Simulation summary

## Sc3Ru3BP2 [P-62m], (10-10) surface, 5.6 Å film
HSE results
density of states within about 0.2 eV of the Fermi level: 0.451 states/eV per atom

## Ir2CoNi, (100) surface slab, ca. 7 Å thick
HSE results
density of states within about 0.2 eV of the Fermi level: 0.434 states/eV per atom
spin polarisation near the Fermi level: -5.96 %
largest spin moment on one atom: 2.229 μB

## MoPt2SiGe2(110) slab [Pmc21, orthorhombic], 9.9 Å thick film
mBEEF results
density of states within about 0.2 eV of the Fermi level: 0.409 states/eV per atom

## ZrRh3Zn2 [P-3m1], (10-10) surface, 7.5 Å film
GGA-PBEsol results
density of states within about 0.2 eV of the Fermi level: 0.447 states/eV per atom

## V8Al(110) slab [I4/mmm, tetragonal], 6.3 Å thick film
WC results
density of states within about 0.2 eV of the Fermi level: 1.894 states/eV per atom

## RuIrO4(110) slab [I41md, tetragonal], 6.7 Å thick film
GGA-PBEsol results
density of states within about 0.2 eV of the Fermi level: 0.768 states/eV per atom

## LaY4Au5 [P4/mmm], (110) surface, 5.0 Å film
GGA-PBEsol results
density of states within about 0.2 eV of the Fermi level: 0.963 states/eV per atom

## YScZnIn [F-43m]
MS1 results
density of states within about 0.2 eV of the Fermi level: 0.704 states/eV per atom
mean Fermi velocity: 3.334 10⁵ m/s